DFT results

| crystal | symmetry | method | result |
|---|---|---|---|
| La7Ni16 | I-42m | r2SCAN | plasma energy 1.8 eV; root mean square Fermi speed 0.18 ×10⁶ m/s; states of both spins at Fermi level 0.64 per eV per atom; electron phonon coupling lambda 0.42; transport electron phonon coupling 0.43; phonon energy below which half of the transport coupling lies 11 meV |
| Mg-Zr-Pd compound Mg$_{2}$Zr$_{3}$Pd$_{3}$ | P6$_{3}$/mcm, No. 193 | r2SCAN | plasma energy 2.9 eV; root mean square Fermi speed 0.23 ×10⁶ m/s; states of both spins at Fermi level 1.16 per eV per atom; electron phonon coupling lambda 0.99; transport electron phonon coupling 0.92; phonon energy below which half of the transport coupling lies 14 meV |
| Zr6CuBi2 | P-62m | r2SCAN | plasma energy 2.8 eV; root mean square Fermi speed 0.30 ×10⁶ m/s; states of both spins at Fermi level 0.76 per eV per atom; electron phonon coupling lambda 0.36; transport electron phonon coupling 0.41; phonon energy below which half of the transport coupling lies 16 meV |
| Sr-Au-Ga compound SrAu$_{2}$Ga$_{2}$ | P4/nmm, No. 129 | PBEsol + SOC | plasma energy 4.8 eV; root mean square Fermi speed 0.65 ×10⁶ m/s; states of both spins at Fermi level 0.43 per eV per atom; electron phonon coupling lambda 0.68; transport electron phonon coupling 0.68; phonon energy below which half of the transport coupling lies 5.6 meV |
| scandium trialuminide | P6$_{3}$/mmc, No. 194 | r2SCAN | plasma energy (a) 5.0 eV; plasma energy (c) 5.0 eV |
| Zr$_{4}$AlC$_{2}$S | P$\bar{6}$m2, No. 187 | r2SCAN | plasma energy (a) 3.4 eV; plasma energy (c) 1.8 eV |
| NiCu3 | I4/mmm | r2SCAN | plasma energy (a) 6.0 eV; plasma energy (c) 6.5 eV |
| TmNi4P2 | P42/mnm | r2SCAN | plasma energy 2.7 eV; root mean square Fermi speed 0.23 ×10⁶ m/s; states of both spins at Fermi level 0.66 per eV per atom; electron phonon coupling lambda 0.31; transport electron phonon coupling 0.33; phonon energy below which half of the transport coupling lies 21 meV |
| lanthanum nickel silicide La$_{2}$Ni$_{3}$Si$_{2}$ | P2$_{1}$/c, No. 14 | PBEsol | plasma energy 1.8 eV; root mean square Fermi speed 0.19 ×10⁶ m/s; states of both spins at Fermi level 0.62 per eV per atom; electron phonon coupling lambda 0.48; transport electron phonon coupling 0.48; phonon energy below which half of the transport coupling lies 12 meV |
| Ti-Pt compound TiPt$_{8}$ | I4/mmm, No. 139 | PBEsol + SOC | plasma energy 4.7 eV; root mean square Fermi speed 0.36 ×10⁶ m/s; coupling weighted logarithmic mean phonon energy 14 meV; coupling weighted root mean square phonon energy 15 meV; lambda times mean square phonon energy 75 meV²; phonon energy below which half of lambda lies 14 meV |
| Ca-Ni-In compound CaNiIn$_{2}$ | Cmcm, No. 63 | r2SCAN | plasma energy 4.6 eV; root mean square Fermi speed 0.62 ×10⁶ m/s; coupling weighted logarithmic mean phonon energy 12 meV; coupling weighted root mean square phonon energy 15 meV; lambda times mean square phonon energy 60 meV²; phonon energy below which half of lambda lies 13 meV |
| YHf2N3 | P-3m1 | PBEsol + SOC | plasma energy 6.8 eV; root mean square Fermi speed 0.93 ×10⁶ m/s; states of both spins at Fermi level 0.25 per eV per atom; electron phonon coupling lambda 0.53; transport electron phonon coupling 0.63; phonon energy below which half of the transport coupling lies 25 meV |
| monoclinic Pt$_{3}$Si | - | PBEsol + SOC | plasma energy 1.7 eV; root mean square Fermi speed 0.37 ×10⁶ m/s; coupling weighted logarithmic mean phonon energy 12 meV; coupling weighted root mean square phonon energy 16 meV; lambda times mean square phonon energy 23 meV²; phonon energy below which half of lambda lies 12 meV |
| Ba2Nb5O9 | P4/mmm | r2SCAN | plasma energy (a) 3.7 eV; plasma energy (c) 1.2 eV |
| La-Y-Pd-Sn compound LaYPd$_{4}$Sn$_{2}$ | P$\bar{6}$m2, No. 187 | r2SCAN | plasma energy (a) 5.4 eV; plasma energy (c) 3.4 eV |
| PdTeI | P42/mmc | r2SCAN | plasma energy 3.9 eV; root mean square Fermi speed 0.85 ×10⁶ m/s; coupling weighted logarithmic mean phonon energy 6.7 meV; coupling weighted root mean square phonon energy 8.7 meV; lambda times mean square phonon energy 45 meV²; phonon energy below which half of lambda lies 6.3 meV |
| europium germanide EuGe$_{3}$ | P6$_{3}$/mmc, No. 194 | PBEsol | plasma energy (carriers by spin, each) 3.4 eV; states at Fermi level (carriers by spin, each) 0.28 per eV per atom; electron phonon coupling lambda (carriers by spin, each) 0.56; transport electron phonon coupling (carriers by spin, each) 0.74 |
| Sc5Ge3 | P63/mcm | r2SCAN | plasma energy 1.7 eV; root mean square Fermi speed 0.20 ×10⁶ m/s; coupling weighted logarithmic mean phonon energy 20 meV; coupling weighted root mean square phonon energy 24 meV; lambda times mean square phonon energy 120 meV²; phonon energy below which half of lambda lies 22 meV |
| NiRh4Zn5 | P4/mmm | r2SCAN | plasma energy 5.9 eV; root mean square Fermi speed 0.65 ×10⁶ m/s; coupling weighted logarithmic mean phonon energy 15 meV; coupling weighted root mean square phonon energy 17 meV; lambda times mean square phonon energy 48 meV²; phonon energy below which half of lambda lies 15 meV |
| holmium rhodium silicide Ho$_{2}$RhSi$_{3}$ | P6$_{3}$/mmc, No. 194 | r2SCAN | plasma energy (a) 2.8 eV; plasma energy (c) 3.0 eV |
| C1b MnAuSn | - | PBEsol | plasma energy (carriers by spin, majority) 5.4 eV; states at Fermi level (carriers by spin, majority) 0.19 per eV per atom; electron phonon coupling lambda (carriers by spin, majority) 0.29; transport electron phonon coupling (carriers by spin, majority) 0.27; plasma energy (carriers by spin, minority) 0.50 eV; states at Fermi level (carriers by spin, minority) 0.078 per eV per atom |
| Hf-Rh-Au compound Hf$_{2}$RhAu$_{3}$ | P4mm, No. 99 | r2SCAN | plasma energy (a) 3.9 eV; plasma energy (c) 1.9 eV |
| Sc2AsTe | P63/mmc | PBEsol + SOC | plasma energy (a) 4.0 eV; plasma energy (c) 1.2 eV |
| scandium monosulfide | P6$_{3}$/mmc, No. 194 | r2SCAN | plasma energy 2.8 eV; root mean square Fermi speed 0.37 ×10⁶ m/s; coupling weighted logarithmic mean phonon energy 23 meV; coupling weighted root mean square phonon energy 26 meV; lambda times mean square phonon energy 200 meV²; phonon energy below which half of lambda lies 22 meV |
| Cu$_{3}$SbSe$_{4}$ | I$\bar{4}$2m, No. 121 | PBEsol + SOC | plasma energy (a) 2.4 eV; plasma energy (c) 1.9 eV |
| niobium copper silicide Nb$_{4}$CuSi | P4/mcc, No. 124 | r2SCAN | plasma energy 3.2 eV; root mean square Fermi speed 0.27 ×10⁶ m/s; coupling weighted logarithmic mean phonon energy 17 meV; coupling weighted root mean square phonon energy 19 meV; lambda times mean square phonon energy 250 meV²; phonon energy below which half of lambda lies 16 meV |
| La-Ir-Pt-Al compound La$_{2}$IrPt$_{3}$Al$_{4}$ | P$\bar{4}$m2, No. 115 | PBEsol + SOC | plasma energy 3.5 eV; root mean square Fermi speed 0.38 ×10⁶ m/s; coupling weighted logarithmic mean phonon energy 11 meV; coupling weighted root mean square phonon energy 17 meV; lambda times mean square phonon energy 150 meV²; phonon energy below which half of lambda lies 10 meV |
| Nd-Ir-In compound NdIrIn$_{2}$ | Cmcm, No. 63 | r2SCAN | plasma energy (a) 4.0 eV; plasma energy (b) 3.6 eV; plasma energy (c) 4.3 eV |
| Mg-Zr-Rh-Zn compound MgZrRh$_{4}$Zn$_{2}$ | P4/mmm, No. 123 | r2SCAN | plasma energy 4.8 eV; root mean square Fermi speed 0.61 ×10⁶ m/s; coupling weighted logarithmic mean phonon energy 16 meV; coupling weighted root mean square phonon energy 18 meV; lambda times mean square phonon energy 59 meV²; phonon energy below which half of lambda lies 16 meV |
| Rh-Ir-Al compound RhIrAl$_{2}$ | Fm$\bar{3}$m, No. 225 | PBEsol + SOC | plasma energy 4.4 eV; root mean square Fermi speed 0.51 ×10⁶ m/s; states of both spins at Fermi level 0.38 per eV per atom; electron phonon coupling lambda 0.19; transport electron phonon coupling 0.15; phonon energy below which half of the transport coupling lies 19 meV |
| Zr$_{4}$C$_{2}$SbSe | P$\bar{6}$m2, No. 187 | PBEsol + SOC | plasma energy (a) 4.4 eV; plasma energy (c) 2.8 eV |
| tantalum antimonide Ta$_{5}$Sb$_{4}$ | I4/m, No. 87 | r2SCAN | plasma energy 2.9 eV; root mean square Fermi speed 0.40 ×10⁶ m/s; states of both spins at Fermi level 0.42 per eV per atom; electron phonon coupling lambda 0.36; transport electron phonon coupling 0.36; phonon energy below which half of the transport coupling lies 12 meV |